Computed values

When MnNi5 (space group P-62m) (-0.75% biaxial strain in the (0001) plane) is calculated with HSE12s, the density of states within about 0.2 eV of the Fermi energy is 0.302 states/eV per atom, the spin polarization near the Fermi level is -31.59 % and the largest local magnetic moment (spin contribution) is 4.359 μB.